| Crystal | System | Method | Remark | Result |
|---|---|---|---|---|
| a-SiO<sub>2</sub> (4.1 OH/nm²) | C atom (in a molecule with no bond to the surface; bonded to 3 H and C; one of 4 alike) of intact adsorbed Si(OEt)4, θ = 0.69 nm⁻² | HSE06 ΔSCF on r2SCAN+rVV10 geometries | its lab check passed, but had no case like this; one small patch, and a learned potential made the glass; the surface is metastable, as it has a lower form | E<sub>B</sub>(C 1s) (adsorbate-free surface E<sub>vac</sub> = 0, calibrated to one experimental line) 290.43 eV |
| bare Mo(110) surface | C atom (bonded to 2 O and C, and to Mo of the surface) of intact adsorbed acetic acid, θ = 0.89 nm⁻² | PBEsol ΔSCF on r2SCAN+rVV10 geometries | - | binding energy of the C 1s photoemission line (zero at the Fermi level, calibrated using one measured line) 286.71 eV |
| pristine RuAl(110) | C atom (bonded to 2 H and O, and to 2 Ru of the surface) of intact adsorbed HCHO, θ = 1.00 nm⁻² | RPBE ΔSCF on r2SCAN+rVV10 geometries | its lab check passed, but had no case like this | binding energy of the C 1s photoemission line (zero at the Fermi level, calibrated using one measured line) 285.59 eV |
| β-Si<sub>3</sub>N<sub>4</sub>(10-10) slab terminated by 4.5 NH<sub>2</sub> and 4.5 NH per square nanometer of surface | C atom (in C6H18HfN3; bonded to 3 H and N; one of 6 alike) of the adsorbed product of the step N-H* + Hf(NMe2)4 → N-Hf(NMe2)3* + HNMe2, θ = 0.76 nm⁻² | HSE06 ΔSCF on r2SCAN+rVV10 geometries | its lab check passed, but had no case like this; the product may have lower forms | E<sub>B</sub>(C 1s) (adsorbate-free surface E<sub>vac</sub> = 0, calibrated to one experimental line) 289.47 eV |
| Ir(111), with a quarter layer of O in fcc hollows (2×2) | C atom (in C2H5; bonded to 3 H and C; one of 2 alike) of reacted GaEt3 (split into C2H5Ga (on Ir and O), C2H5 (on O) and C2H5 (on Ir)), coverage 0.98 per nm² | r2SCAN ΔSCF on r2SCAN+rVV10 geometries | its lab check passed, but had no case like this; other products may be lower | binding energy of the C 1s photoemission line (zero at the Fermi level, calibrated using one measured line) 283.46 eV |
| bare Cu(111) surface | C atom (bonded to 3 C, and to Cu of the surface) of intact adsorbed benzaldehyde, θ = 1.14 nm⁻² | r2SCAN ΔSCF on r2SCAN+rVV10 geometries | its lab check passed, but had no case like this | binding energy of the C 1s photoemission line (zero at the Fermi level, calibrated using one measured line) 284.58 eV |
| hydroxyl-covered (0001) face of alpha-Al<sub>2</sub>O<sub>3</sub> bearing 15.3 bridged OH groups per square nanometre | C atom (in C2H5Zn; bonded to 2 H, C and Zn) of the adsorbed product of the step O-H* + ZnEt2 → O-ZnEt* + C2H6, θ = 0.73 nm⁻² | PBEsol ΔSCF on r2SCAN+rVV10 geometries | its lab check passed, but had no case like this; the product may have lower forms | E<sub>B</sub>(C 1s) (adsorbate-free surface E<sub>vac</sub> = 0, calibrated to one experimental line) 288.07 eV |
| Ru(0001) fully covered with fcc-site H | C atom (bonded to 2 N, and to Ru of the surface) of intact adsorbed 1,3-dimethylimidazol-2-ylidene, θ = 0.99 nm⁻² | RPBE ΔSCF on r2SCAN+rVV10 geometries | its lab check passed, but had no case like this; at best metastable, as a reacted form is lower | binding energy of the C 1s photoemission line (zero at the Fermi level, calibrated using one measured line) 285.94 eV |